Calculated properties

formula, symmetry, theory, formation energy [eV per atom]
BaCsPoF, P4/nmm, r2SCAN, -2.3